Calculated properties

RPBE run on diffusion of hydrogen along the Σ5 (210)[001] symmetrical tilt grain boundary in body-centered cubic niobium (remark: the same calculation in r2SCAN missed its lab check) finished: solute segregation energy from the preferred site in bulk niobium (negative for binding) = -0.05 eV